Computed values

When antiperovskite Ca3SnO is calculated with HSE06 with spin-orbit coupling, the E_g (HSE06+SOC) is 0.25 eV and the signed inversion gap at the HSE06 level (positive if normal, negative if inverted) is 0.25 eV.